Calculated properties

Task: estimate the MACE-MPA-0 (machine-learned potential) result for Co3Ni2Cu2 [C2/m].
Answer: enthalpy of formation 0.05 eV per atom